Calculated properties

Formula  Case  Theory  Surface-normal KE of SiBr$_3$ at 39.58 fs [eV]  Surface-normal KE of SiBr$_3$ at 83.3 fs [eV]  Surface-normal KE of SiBr$_3$ at 150.87 fs [eV]
bromine-modified silicon (100) (starting surface: clean, p(2×2) asymmetric dimers, amount added: 10.2 atoms/nm²)  recoil ejection of SiBr3 from the surface, SiBr$_3$ with 1 Si-Si bond to the surface given 2.69 eV of translational energy straight out along the normal, its Si starting 1.15 Å under the highest atom, single run in a 1.18 nm² cell at 0 K  r2SCAN molecular dynamics  2.12  1.27  0.45